Simulation summary

Task: estimate the r²SCAN+rVV10 result for Cs2PuSe2Cl2 (I4/mmm).
Answer: magnetisation μ0M 0.18 T and spin polarization at the Fermi level 96 %

Task: estimate the r2SCAN meta-GGA result for Mn2FeCo (F-43m).
Answer: magnetisation μ0M 1.00 T and spin polarization at the Fermi level -26 %